Simulation summary

compound, symmetry, theory, bulk modulus [GPa]
Zn6TaV3O16, Cm, DFT (PBEsol), 122
Cd2Mg4TeSe5, P1, SevenNet-0 (machine-learned potential), 42
SnCuAgSc, F-43m, DFT (PBEsol), 104
ordered Mg0.75Hg0.25O, Pmm2, DFT (PBEsol), 123